formula  symmetry  system  theory  remark  result
Ti3Zn2In  Cmmm  -  MACE-MPA-0 (machine-learned potential)  -  enthalpy of formation -0.18 eV/atom
LaInSeS  Pm  on the lattice of LaAlSeS  TM  doubtful: the gap is so narrow that the bands may be crossed or inverted  calculated bandgap 0.11 eV
AgHfPO5  C2/c  -  PBEsol  -  average distance from the P site to its 4 nearest neighbors 1.548 Å
WCu2Ni  P4/mmm  -  LDA  doubtful: it includes the strain energy of another functional's geometry  enthalpy of formation 0.44 eV/atom
GeSn2S3Se3  R3  -  HSE06+D3(BJ)  -  calculated bandgap 1.32 eV
Y3ZnNiCuAl3  P-6  -  PET-OMat-S (machine-learned potential)  -  elastic tensor component C44 58.06 GPa; Poisson's ratio (Voigt–Reuss–Hill average) 0.308; vL (polycrystal) 4.927 km/s; polycrystalline shear wave velocity 2.595 km/s; elastic Debye temperature θD 322.2 K
InGaN2  R-3m  at a pressure of 1.5 GPa  r²SCAN  -  ΔV/V -0.696 %
CsLiZnF6  P312  keeping the CsLiHgF6 lattice  r²SCAN  -  wavenumber of the lowest-lying optical phonon at the Brillouin zone centre (negative if imaginary) 43.76 cm^-1
Cu8Ga  I4/mmm  -  r²SCAN  -  enthalpy of formation -0.05 eV/atom
Rb2In2PbSn  P4mm  sheared by +5.4% between the [001] and [110] axes  PBEsol  -  wavenumber of the lowest-lying optical phonon at the Brillouin zone centre (negative if imaginary) 33.41 cm^-1
Mo2SSe3  C2/m  keeping the Zr2SSe3 lattice  r2SCAN+rVV10  -  avg. NN distance rNN 2.517 Å; average distance from the Mo site to its 6 nearest neighbors 2.599 Å
Ba4O3F2  C2/m  -  r2SCAN+D4  doubtful  electron effective mass 0.58 m_0
SrCa5S6  C2/m  -  HSE06  -  enthalpy of formation -2.29 eV/atom
CaPdAs2O6  R3  -  LDA  doubtful: it includes the strain energy of another functional's geometry  enthalpy of formation -1.55 eV/atom
Pt2SiGe  Pmc21  -  PBEsol  -  average volume per atom 15.6 Å3/atom
RbAgBr2  R-3m  -  TM  -  enthalpy of formation -1.12 eV/atom
Mg5S2Te3  I-4m2  -  PBEsol  -  shear modulus (VRH average) 12.36 GPa; Hill Young's modulus EH 33.79 GPa; elastic tensor component C11 67.21 GPa; elastic tensor component C12 31.71 GPa; elastic tensor component C13 38.36 GPa
LaHBr2  P63/mmc  -  rVV10  -  average volume per atom 25.6 Å3/atom
MgGeAs2  I-42d  at a pressure of 3 GPa  GLLB-SC  -  calculated bandgap 1.92 eV
Y2HfO3  I4/mmm  -  PBEsol  -  enthalpy of formation -2.64 eV/atom
RhNiAl2  Cmmm  -  MACE-MPA-0 (machine-learned potential)  -  elastic tensor component C44 112.4 GPa; Poisson's ratio (Voigt–Reuss–Hill average) 0.318; vL (polycrystal) 6.452 km/s; polycrystalline shear wave velocity 3.336 km/s; elastic Debye temperature θD 474.2 K
vacancy-ordered double perovskite Cs2HfBr6  Fm-3m  initial space group: Fm-3m  PET-OMAD-S (machine-learned potential)  -  average volume per atom 34.8 Å3/atom
Pb3Sc4O9  R-3  -  evGW@r2SCAN  -  calculated minimum direct band gap 3.320 eV
NaScCdF6  P3  -  PBEsol  -  wavenumber of the lowest-lying optical phonon at the Brillouin zone centre (negative if imaginary) 37.95 cm^-1
CaGa2As2O7  R32  -  HSE06  without LO-TO splitting  highest-frequency Γ mode without LO–TO splitting 954 cm^-1
MgCdZnTe3  P1  -  PBEsol  -  enthalpy of formation -0.53 eV/atom
Zr3TiSe2Te6  P2/m  ε_biax = +1% in the (001) plane  rVV10  -  mean density of states in a window of roughly ±0.4 eV centred on EF 0.393 states/eV per atom; strain energy 1.142 meV/atom; mean in-plane normal stress in the tension-positive convention 0.638 GPa
Ti2SiGeO8  I-4m2  -  r²SCAN  -  enthalpy of formation -2.73 eV/atom
MgCdO2  C2/c  -  r²SCAN  -  enthalpy of formation -1.91 eV/atom
Cu2ZnSiS2Se2  Fmm2  -  M06-HF  -  calculated minimum direct band gap 7.529 eV
SrAuCuGe2  I-4m2  -  PBEsol  -  ρλ along the c-axis 10.47 10⁻¹⁶ Ω m²
CaAs2O6  C2/m  -  LDA  -  average volume per atom 13.9 Å3/atom